| Compound | Symmetry | Case | Functional | Remark | Highest-frequency Γ mode without LO–TO splitting [cm^-1] |
|---|---|---|---|---|---|
| Be2Mg2Se3Te | R3m | +2% uniaxial strain along [1-100], other dimensions held | DFT (PBEsol) | without LO-TO splitting | 538 |
| Sn2Ge5C | R3m | - | DFT (PBEsol) | without LO-TO splitting | 510 |
| SrAgO2 | P4/mmm | +1.6% uniaxial strain along [001], other dimensions held | BEEF-vdW | without LO-TO splitting | 511 |
| MgZn5S3Se3 | P3m1 | - | PET-OMat-S (machine-learned potential) | without LO-TO splitting | 363 |
| Cs2PoBrCl5 | I4mm | +2% biaxial strain in the (100) plane | DFT (r2SCAN) | without LO-TO splitting | 274 |
| HfZr3N4 | Pmmm | - | DFT (PBEsol) | without LO-TO splitting | 531 |
| LiCd2GaSe4 | I-4 | - | PET-OMat-S (machine-learned potential) | without LO-TO splitting | 335 |
| NiMoO3 | R-3 | +2% biaxial strain in the (0001) plane, other dimensions held | DFT (r2SCAN) | without LO-TO splitting | 623 |
| Hf3Zr2S6Se4 | P3m1 | at 0.5 GPa | HSE06+D3(BJ) | without LO-TO splitting | 364 |
| TlCu2InCl6 | R-3 | at 2 GPa | DFT (r2SCAN) | without LO-TO splitting | 301 |
| antiperovskite Gd3AlC | - | - | hybrid DFT (HSE06) | without LO-TO splitting | 262 |
| YMnPb | P6_3/mmc | on the lattice of ScMnPb | DFT (PBEsol) | without LO-TO splitting | 218 |
| In5GaP5As | P3m1 | - | PET-OMat-S (machine-learned potential) | without LO-TO splitting | 339 |
| Cd2SiO4 | P-3m1 | - | DFT (r2SCAN) | without LO-TO splitting | 922 |
| AgCuHgSiSe4 | I-4 | - | DFT (PBEsol) | without LO-TO splitting | 391 |
| SrAl4 | I4/mmm | - | PET-OMAD-S (machine-learned potential) | without LO-TO splitting | 361 |